Computed values

## C$_{3}$Ta$_{2}$TiV$_{3}$ (space group P3m1, trigonal), Fe-on-vanadium substitution (Fe$_\text{V}$) (site 1 of 3), 1 of 12 replaced
hybrid DFT (HSE06) results
electronic DOS in a window of about ±0.4 eV centered on the Fermi energy: 0.325 states/eV per atom

## V3Mo5N8 (space group P-6m2), In substituting for Mo (site 1 of 3), 20% In
DFT (r2SCAN) results
electronic DOS in a window of about ±0.4 eV centered on the Fermi energy: 0.414 states/eV per atom
spin polarization near the Fermi level: 17.05 %
net spin magnetic moment per cell: 1.511 μ_B
largest atomic spin magnetic moment: 0.768 μ_B